Crystal; Symmetry; System; Theory; Remark; Result
H3PO4 attack with Si–N bond breaking at the Si(OH)2-NH site of a Si(OH)2NH(SiH2NH)2 ring cluster representing silicon nitride in aqueous medium; -; 3 additional explicit water molecules, 1 M etchant, associative mechanism; LC-ωPBE-D3(BJ)/SMD//B3LYP-D4; this method missed its lab check; "Gibbs energy of the reactant complex relative to the separated reactants (25 °C) 12.1 kJ/mol; Gibbs energy of the first transition state relative to the separated reactants (Si-O forms, 25 °C) 28.1 kJ/mol; Gibbs energy of the first intermediate relative to the separated reactants (adduct, 25 °C) 3.1 kJ/mol; Gibbs energy of the second intermediate relative to the separated reactants (adduct, 25 °C) 8.5 kJ/mol; Gibbs energy of the second transition state relative to the separated reactants (H transfer, 25 °C) 8.8 kJ/mol; Gibbs energy of the third intermediate relative to the separated reactants (adduct, 25 °C) 7.0 kJ/mol"
HfO2/SiO2 (IL)/Si(110); -; "O atom (bonded to 2 Si at 1.62 to 1.65 Å with an angle of 138°; 3.3 Å from the defect's centre; 0.7 Å into the amorphous SiO2 from the Si/SiO2 interface at the channel's upper face) at a Si dangling bond (backed by three Si, a centre of the Pb family) (charge +1; 1.1 Å into the Si from the Si/SiO2 interface at the channel's upper face) in a stack"; PBEsol ΔSCF on HSE06 geometries; "atoms' shifts narrowly missed their lab check; one small model of the interface"; "core-level O 1s binding-energy shift (relative to the same atom without the defect) 0.24 eV; initial-state part of the O 1s shift (relative to the same atom without the defect) 0.33 eV; final-state (screening) part of the O 1s shift (relative to the same atom without the defect) -0.09 eV"
zinc-blende GaAs; F-43m, No. 216; interstitial F (F_i), charge -1, defect conc. 1E20 cm-3, w/o free-carrier scattering; HSE06 (partly with r²SCAN force constants) + T-matrix and Boltzmann transport; "the same calculation in r2SCAN missed its lab check on dopants that give free carriers; the defect's scattering is probably a little low"; lattice thermal conductivity at 300 K (with only the defect's force-constant change, as if it had no mass) 26.0 W/(m K)
clean ruthenium (0001) surface; -; "reaction AlCl3 → AlCl2* + Cl* at a full inhibitor layer of aniline (bound by aniline → C6H6N* + ½ H2; 1.9 per nm²), surface cell area 1.57 nm²"; optB88-vdW//r²SCAN+rVV10; not checked against measurements; reaction energy (from the separated reactants to the adsorbed products) -3.33 eV
TiN(100) (clean surface); -; "reaction Ru(EtCp)2 → C14H17Ru* + H* (by C-H scission, on the surface's metal atoms; Ru(EtCp)2 = bis(ethylcyclopentadienyl)ruthenium) at a full inhibitor layer of bis(dimethylamino)dimethylsilane (bound by SiMe2(NMe2)2 → SiC4H12N* + C2H6N*; 1.1 per nm²), less one molecule per cell,, surface cell area 1.78 nm²"; optB88-vdW//r²SCAN+rVV10; not checked against measurements; reaction energy (from the separated reactants to the adsorbed products) -1.33 eV
an isolated pair of neutral Al and Hg atoms; -; lowest electronic state found, relative to the separate atoms; scalar-relativistic r²SCAN; not checked against measurements; "interaction energy (1.2 Å apart) 54.20 eV; interaction energy (1.3 Å apart) 35.78 eV; interaction energy (1.4 Å apart) 23.71 eV; interaction energy (1.5 Å apart) 15.75 eV; interaction energy (1.6 Å apart) 10.41 eV; interaction energy (1.8 Å apart) 4.330 eV"
a-InGaZnO4 at a low density of 5.53 g/cm³; -; In atom (bonded to 5 O at 2.10 to 2.22 Å), pristine, quenched model 8; HSE06 on r²SCAN geometries; "such values missed their lab check, which had only other elements; a learned potential made the glass"; quadrupole coupling C_Q of ¹¹⁵In -158 MHz
gas-phase reaction GeCl3(OtBu) → GeCl3(OH) + Me2C=CH2; -; -; ωB97M-V//PBE0-D3(BJ); not checked against measurements; "reaction enthalpy at 298 K 65.6 kJ/mol; Gibbs energy of reaction at 298 K and 1 bar 9 kJ/mol; Gibbs energy of reaction at 500 K and 1 bar -31 kJ/mol; Gibbs energy of reaction at 700 K and 1 bar -71 kJ/mol"
La in place of Zr paired with a vacancy of O at the 180° domain wall on (100) in polar orthorhombic (Pca21) ZrO2; -; with the tetragonal pattern reversed and the polar layers in register, charge +1, defect at (0, 0, 0) and (0.25, -0.25, 0.25) of the non-polar parent's cell, 3-fold O site, one defect per 51 Å² of wall; HSE06 on r²SCAN+rVV10 geometries; "not checked against measurements; uncorrected for its images' field, which can attract the wall"; size of its energy difference between the two domains 0.001 eV
β-Ga2O3; -; Hf replacing Ga (Hf_Ga), Wyckoff position 4i, 6-fold coordinated by O, average bond length 2.00 Å; DFT-r2SCAN; -; "distance from the Hf atom to its nearest neighbour, O (charge +1) 2.01 Å; displacement of the Hf atom from the lattice site (charge +1) 0.07 Å"
H-free a-SiO_xC_y with 9 at.% C (cell composition Si42C10O64); -; reaction Si-O + H2 → Si-H + H-O of one molecule with one Si-O bond, reactant state with the molecule at the site, one scissile bond of 1.67 Å picked for a low-energy TS, attacked Si centre bearing 4 O, departing O bearing 2 Si at 158° to the scissile bond; r²SCAN+rVV10; the glass is a bond-switching model; "distance from the attacked Si to the leaving O 1.67 Å; distance from the attacked Si to the molecule's attacking H 3.58 Å; distance from the molecule's attacking H to the transferred H 0.75 Å; distance from the leaving O to the transferred H 3.32 Å"
Si(100)-(2×1):Cl with one Cl per dimer atom; -; etch step (*Si)2(*SiCl)Si• + ClF3(g) → (*Si)2(*SiCl)SiF + ClF2(g) (the dangling bond taking F from ClF3), cell area 1.18 nm²; rev-vdW-DF2//r²SCAN+rVV10; "r2SCAN+rVV10 missed its lab check on barriers; a structure isn't fully relaxed; no saddle was found; other bonds change too; semilocal DFT tends to lower or remove radicals' barriers"; overall barrier (largest rise from any state to a later one, desorption included) 2.15 eV
C on Si's site with added H near the interface of SiO2 on the polar faces of 4H-SiC; -; 0.8 Å into the 4H-SiC from interface 1, the Si face, (0001), of 4H-SiC against SiO2; DFT-HSE06; "one site in one model; a metastable level; the passivant doesn't stay bonded at the defect; includes a wider rearrangement of the stack; its depth differs with its charge; this method missed its lab check"; transition level above valence band of 4H-SiC (+3/+2) 0.83 eV
SiCl2CH3* dissociation to CH3* + SiCl2* on Si-terminated TiSi2 (C54) (111); -; -; harmonic transition-state theory on RPBE//rev-vdW-DF2; -; "log10 of the forward rate constant in s⁻¹ (200 °C) 4.3; log10 of the forward rate constant in s⁻¹ (300 °C) 5.7; log10 of the forward rate constant in s⁻¹ (400 °C) 6.7; log10 of the backward rate constant in s⁻¹ (300 °C, per site at unit coverages) 8.4"
interstitial O at the coincidence interface of tetragonal MoSi2(110) with Ti-terminated TiN(111); -; 1 solute per 0.71 nm², 4:9 surface unit cell match, twist angle 0.1°, TiN strain 0.9% and 0.6%; DFT-r2SCAN; "not checked against measurements; an idealized interface, with no sites tried inside the TiN; the conductor would break within itself first"; free-surface segregation energy from an interstitial site in bulk MoSi2 (negative if bound) (solute on the TiN fracture surface) -6.90 eV
monoclinic HfO2(-111) hydroxylated to 2.3 bridged and 2.3 terminal OH groups/nm²; -; F atom (bonded to C, and to Hf of the surface) of intact adsorbed hexafluoroacetylacetone (enol), surface concentration Γ = 0.76 nm⁻²; HSE06 ΔSCF on r²SCAN+rVV10 geometries; "its lab check passed, but had no case like this; at best metastable, as a reacted form is lower; a bond of the surface opens"; core-level F 1s binding energy (from the vacuum level of the adsorbate-free surface, calibrated to one measured line) 693.06 eV